Bi-I, under 4.5 GPa pressure by SevenNet-l3i5 (machine-learned potential) (remark: without LO-TO splitting) → highest optical phonon frequency at Γ 88 cm^-1 [measured: Bi (rhombohedral, R-3m) at ambient pressure: highest zone-centre phonon 100 cm⁻¹ (inelastic neutron scattering)]
cubic ScN by DFT-PBEsol (remark: doubtful) → average nearest-neighbor distance ⟨d_NN⟩ 2.236 angstrom, average nearest-neighbor distance at the 6-coordinate Sc site 2.236 angstrom
BaPbHf₂O₆ [P4/mmm, No. 123] by HSE06@PBE → computed direct band gap 4.866 eV
Li4NbCu3O8 [C2/m] by SevenNet-l3i5 (machine-learned potential) → ΔE_f -1.5 eV atom⁻¹